When Mn on Al's site at the As core of the 30° Shockley partial in AlAs [F-43m] (Burgers vector 1/6⟨112⟩, line along ⟨110⟩, glide plane (111), core structure: glide set, with its core atoms paired along the line, one defect per 16.1 Å of line) is calculated with DFT (r2SCAN), the distance between Mn and its closest neighboring atom at the core, charge -1 is 2.52 Å, the Löwdin charge on Mn at the dislocation core in charge state -1 is 1.09 e, the Hirshfeld μ(Mn), core site, charge state -1 is 4.44 μB, the separation between the most favourable binding site and the centre of the dislocation core in charge state -1 is 1.8 Å and the percentage excess in Voronoi volume, in the pristine core, at its preferred site in charge state -1 is 7.8 %.
We ran DFT-PBEsol on Mn on Ag's site at the 1/2⟨110⟩ edge dislocation in Ag [Fm-3m] (1/2⟨110⟩(111) slip system, dislocation line along ⟨112⟩, one defect every 9.9 Å along the dislocation) and found that its distance between Mn and its closest neighboring atom at the core is 2.75 Å, its Löwdin atomic charge of Mn at the dislocation core is 0.41 e, its m_Hirshfeld(Mn) at the dislocation core is 3.95 μB, its distance from the dislocation core center to the most stable site is 6.4 Å and its excess Voronoi volume of its most stable site in the clean dislocation core is -2.1 %.
When Mn on Ge's site at the 90° Shockley partial in Ge [Fd-3m] (Burgers vector 1/6⟨112⟩, line along ⟨110⟩, glide plane (111), core structure: glide set, with the double-period reconstruction, one defect per 16.1 Å of line) is calculated with DFT (r2SCAN), the distance between Mn and its closest neighboring atom at the core, charge -1 is 2.42 Å, the Löwdin charge on Mn at the dislocation core in charge state -1 is 0.98 e, the Hirshfeld μ(Mn), core site, charge state -1 is 3.94 μB, the separation between the most favourable binding site and the centre of the dislocation core in charge state -1 is 0.9 Å and the percentage excess in Voronoi volume, in the pristine core, at its preferred site in charge state -1 is 2.6 %.
When Mn on Si's site at the 30° Shockley partial in Si [Fd-3m] (Burgers vector 1/6⟨112⟩, line along ⟨110⟩, glide plane (111), core structure: glide set, with its core atoms paired along the line, one defect per 15.4 Å of line) is calculated with DFT (r2SCAN), the distance between Mn and its closest neighboring atom at the core, charge -1 is 2.42 Å, the Löwdin charge on Mn at the dislocation core in charge state -1 is 0.92 e, the Hirshfeld μ(Mn), core site, charge state -1 is 3.79 μB, the separation between the most favourable binding site and the centre of the dislocation core in charge state -1 is 2.0 Å and the percentage excess in Voronoi volume, in the pristine core, at its preferred site in charge state -1 is 8.2 %.